Calculated properties

At the rev-vdW-DF2 level, Ni(CH3N(CH3)CH2C(CH3)O)* → Ni* + CH3N(CH3)CH2C(CH3)O* on the Si-terminated NiSi2(111) surface (remark: this method puts whole depositions too far uphill) shows a reaction energy E_rxn, non-interacting separate adsorbates of 0.12 eV. At the rev-vdW-DF2 level, the H-transfer step from adsorbed H2O to the Ir(111) surface, H2O* → OH* + H* (remark: not checked against measurements) shows a reaction energy E_rxn, non-interacting separate adsorbates of 0.23 eV. According to optB88-vdW//rev-vdW-DF2, surface decomposition of TiI2* to TiI* + I* on the Si termination of TiSi2(111) in the C54 phase (remark: this method puts whole depositions too far uphill) has a reaction energy E_rxn, non-interacting separate adsorbates of 0.14 eV. According to RPBE//rev-vdW-DF2, scission of surface-bound CHCHO into surface-bound HCO and CH on Pt(111) (remark: not checked against measurements) has a reaction energy E_rxn, non-interacting separate adsorbates of -0.70 eV. According to optB88-vdW//rev-vdW-DF2, the reaction CH3F* → CH3* + F* on Ru(0001) (remark: not checked against measurements) has a reaction energy E_rxn, non-interacting separate adsorbates of -1.12 eV. At the r2SCAN+rVV10//rev-vdW-DF2 level, the surface step CH3CHCH2(ads) → CH3CHCH(ads) + H(ads) on CsCl-structured RuSi(110) with mixed Ru/Si termination (remark: not checked against measurements) shows a reaction energy E_rxn, non-interacting separate adsorbates of 0.15 eV. According to optB88-vdW//r2SCAN+rVV10, the reaction Ru(EtCp)2 → C14H17Ru* + H* (by C-H scission, on the surface's metal atoms; Ru(EtCp)2 = bis(ethylcyclopentadienyl)ruthenium) at a full inhibitor layer of butylamine (bound by BuNH2 → C4H10N* + ½ H2; 5.6 per nm²) on bare TiN(100) surface (1.78 nm² cell) (remark: not checked against measurements; other bonds change too) has a reaction energy from the separated reactants to the adsorbed products of 1.88 eV. According to r2SCAN+rVV10, the etch step *Zr + *OH + HCl(g) → *Zr-Cl + H2O(g) (HCl turning OH into H2O; once the site has reacted with 1 HCl) on bare (-111) surface of monoclinic ZrO2 (1.33 nm² cell) (remark: not checked against measurements; other bonds change too) has a reaction energy from the separated reactants to the separated products of -0.31 eV, a minimum ΔE_rxn over the sites sampled (separated reactants → separated products) of -0.37 eV and an E_des(product) of 0.65 eV. At the HSE06-D3(BJ)//r2SCAN+rVV10 level, the reaction O-H* + SiMe3(NMe2) → O-SiMe3* + HNMe2 (first ligand exchange) on hydroxylated (111) surface of MgO with 13.1 bridging OH nm⁻² (0.91 nm² cell) (remark: not checked against measurements; other bonds change too) shows a reaction energy from separated reactants to separated products of -1.03 eV, a reaction energy from separated reactants to adsorbed products, before desorption of -1.60 eV and an energy required to desorb the gaseous product of 0.57 eV. At the rev-vdW-DF2//r2SCAN+rVV10 level, the reaction [C4H9S]* + Hf(OtBu)4 → OtBu* + [C4H9S]Hf(OtBu)3* (Hf(OtBu)4 = tetrakis(tert-butoxo)hafnium) at a full inhibitor layer of butanethiol (bound by BuSH → C4H9S* + ½ H2; 6.1 per nm²), less one molecule per cell, on bare copper(111) (1.48 nm² cell) (remark: not checked against measurements; a product has no bond to the surface, and might desorb; a surface atom is drawn up, over an unknown barrier) shows a reaction energy from the separated reactants to the adsorbed products of 1.79 eV. According to r2SCAN+rVV10, the ligand transfer F* + SiCl2(CH3)2 → Cl* + SiFCl(CH3)2, which hands Cl to a top Al atom (originally bonded to 3 O and 3 F) on fluorinated α-Al2O3(0001), with 15.3 F per nm² (1.37 nm² cell) (remark: not checked against measurements; a surface atom is also pulled from its site) has a reaction energy from the separated reactants to the adsorbed products, before desorption of 1.49 eV. At the ωB97M-V//r2SCAN+rVV10 level, the reaction C3H9OSi* + H* → C3H10OSi at a full inhibitor layer of (dimethylamino)trimethylsilane (bound by SiMe3(NMe2) + H* → SiC3H9* + C2H7N; 2.5 per nm²) on alpha-cristobalite SiO2(101) with 4.9 surface hydroxyls per nm² present as single silanols (1.63 nm² cell) (remark: r2SCAN+rVV10 missed its lab check on layers' densities and losses) shows a reaction energy ΔE, products fully separated of 5.31 eV.